PBE predicts that a bismuth atom occupying a tellurium lattice site (Bi_{Te}) (next to 1 Cd and 3 Hg) in HgCd2STe2 [P3m1] (1 in 8) has a substitution energy of 1.11 eV. PBEsol predicts that a tin atom occupying an antimony lattice site (Sn_{Sb}) (next to 3 Al and 1 In) in In4AlP3Sb2 [Cm] (1 in 6) has a substitution energy of 0.99 eV. LDA gives I substituting for Se in PdSe2 [Pa-3] (1 in 16) (remark: doubtful: it includes the strain energy of another functional's geometry) a substitution energy of 0.27 eV. r2SCAN+D3(BJ) gives Sb substituting for Se (site 5 of 5) in Pt3SSe5 [Cm] (1 in 15) a substitution energy of 0.01 eV. r2SCAN gives Sb substituting for Ge (site 2 of 2) in Ge3SiO8 [C2] (1 in 6) (remark: doubtful) a substitution energy of 2.51 eV. PBE predicts that a magnesium atom occupying a zinc lattice site (Mg_{Zn}) in Zn2GaAl3O8 [R-3m] (1 in 4) has a substitution energy of -2.56 eV. LDA predicts that a titanium atom occupying a gallium lattice site (Ti_{Ga}) (site 1 of 4) in InGa4AlP6 [P3m1] (1 in 12) (remark: doubtful: it includes the strain energy of another functional's geometry) has a substitution energy of 0.50 eV. r2SCAN gives an indium atom occupying a tin lattice site (In_{Sn}) in AgCu2Sn [P-6m2] (1 in 8) a substitution energy of -0.11 eV. PBE predicts that an oxygen atom occupying a phosphorus lattice site (O_{P}) in NbAsP [C2/m] (1 in 12) (remark: doubtful: it includes the strain energy of another functional's geometry) has a substitution energy of -0.37 eV. MACE-MPA-0+D3(BJ) (machine-learned potential) gives an aluminum atom occupying a silicon lattice site (Al_{Si}) in ZrSiC2 [R3m] (1 in 7) a substitution energy of 0.14 eV. SevenNet-0 (machine-learned potential) gives a copper atom occupying a cadmium lattice site (Cu_{Cd}) in orthorhombic perovskite cadmium metastannate (1 in 8) a substitution energy of 1.88 eV. optB88-vdW gives an antimony atom occupying a silicon lattice site (Sb_{Si}) in ordered Sn0.25Ge0.625Si0.125 [P3m1] (1 in 4) (remark: doubtful) a substitution energy of 0.16 eV. LDA predicts that an indium atom occupying a gallium lattice site (In_{Ga}) in CuPt-ordered Ga0.5Al0.5As [R3m] (1 in 7) (remark: doubtful: it includes the strain energy of another functional's geometry) has a substitution energy of 0.32 eV. vdW-DF-cx predicts that a nickel atom occupying a copper lattice site (Ni_{Cu}) in MgCuAs [P4/nmm] (1 in 8) (remark: doubtful: it includes the strain energy of another functional's geometry) has a substitution energy of -0.20 eV. MACE-MPA-0 (machine-learned potential) gives a lithium atom occupying a sodium lattice site (Li_{Na}) in natrotantite (Na2Ta4O11) (1 in 4) a substitution energy of 0.01 eV. PET-OMat-S (machine-learned potential) gives a tin atom occupying an antimony lattice site (Sn_{Sb}) in Ga3PAsSb [P3m1] (1 in 4) a substitution energy of 0.52 eV. PBEsol predicts that an aluminum atom occupying a platinum lattice site (Al_{Pt}) in vacancy-ordered double perovskite cesium hexaiodoplatinate (1 in 4) has a substitution energy of -1.38 eV. PBE gives a nitrogen atom occupying an oxygen lattice site (N_{O}) (site 3 of 3) in Ta2O5 (tantala) [Cmmm] (1 in 20) a substitution energy of 4.64 eV. SCAN gives a silicon atom occupying a gallium lattice site (Si_{Ga}) (site 4 of 5) in Ga5AlSb6 [P3m1] (1 in 15) (remark: doubtful: it includes the strain energy of another functional's geometry) a substitution energy of 1.28 eV. r2SCAN gives a niobium atom occupying a hafnium lattice site (Nb_{Hf}) in FeB-type hafnium monosilicide (1 in 16) a substitution energy of 0.51 eV. PBEsol gives an indium atom occupying a silicon lattice site (In_{Si}) in WSi2 (tungsten disilicide) [Immm] (under -0.5% of biaxial strain in the (100) plane, 1 in 18) a substitution energy of 2.70 eV. PBE predicts that a tantalum atom occupying an iridium lattice site (Ta_{Ir}) in post-perovskite calcium iridate (1 in 6) (remark: doubtful: it includes the strain energy of another functional's geometry) has a substitution energy of -6.92 eV. PBEsol predicts that a phosphorus atom occupying a silicon lattice site (P_{Si}) in zinc-blende Si0.5Ge0.5 [F-43m] (1 in 16) has a substitution energy of 0.47 eV. PBEsol predicts that a nitrogen atom occupying a carbon lattice site (N_{C}) (next to 6 Ta) in HfTa4C5 (tetratantalum hafnium pentacarbide) [C2/m] (1 in 15) has a substitution energy of -0.94 eV. PBE gives an aluminum atom occupying a zinc lattice site (Al_{Zn}) in MgZn2O3 [Imm2] (1 in 10) a substitution energy of -2.70 eV. MACE-MPA-0 (machine-learned potential) predicts that a zinc atom occupying a gallium lattice site (Zn_{Ga}) in GaAlAsSb [Pmm2] (1 in 8) has a substitution energy of 0.20 eV. WC predicts that a sulfur atom occupying a chlorine lattice site (S_{Cl}) in rock-salt cesium chloride (1 in 16) (remark: doubtful: it includes the strain energy of another functional's geometry) has a substitution energy of 3.52 eV. r2SCAN+rVV10 gives P substituting for Ge in Ti4GeC3 [P-43m] (1 in 4) (remark: doubtful: it includes the strain energy of another functional's geometry) a substitution energy of -2.63 eV. SevenNet-0 (machine-learned potential) gives a phosphorus atom occupying a carbon lattice site (P_{C}) in TiTaCN [R3m] (1 in 7) a substitution energy of 0.86 eV. LDA predicts that a cadmium atom occupying an aluminum lattice site (Cd_{Al}) in alpha-rubidium tetrafluoroaluminate [P4/mbm] (1 in 4) (remark: doubtful: it includes the strain energy of another functional's geometry) has a substitution energy of 9.35 eV. PBE+D3(BJ) gives a chlorine atom occupying a sulfur lattice site (Cl_{S}) (6-fold site) in Sb2S3 (antimony sulfide) [R-3m] (under -0.5% of biaxial strain in the (0001) plane, 1 in 21) a substitution energy of 0.24 eV. PBE predicts that a selenium atom occupying a tellurium lattice site (Se_{Te}) in ZrGeTe [P4/nmm] (1 in 8) has a substitution energy of -0.65 eV.